Calculated properties

Within DFT-PBEsol, Ge2Si in #12 (ε_biax = +1% in the (010) plane) is found to have a cell parameter a of 17.41 Å, a unit-cell parameter b of 3.943 Å, a c-axis length of 8.001 Å, a theoretical density of 4.308 g cm⁻³, an average nearest-neighbor distance ⟨dNN⟩ of 2.414 Å and a shortest Si–X distance (X in the first shell) of 2.373 Å. Sb2TiGaO6 in #87 (pressure: 12 GPa) was studied in DFT (LDA), where its cell parameter a equals 5.223 Å, its c-axis length equals 7.748 Å, its theoretical density equals 7.184 g cm⁻³, its average nearest-neighbor distance ⟨dNN⟩ equals 2.007 Å and its mean Ga-site bond distance (CN = 6) equals 1.924 Å.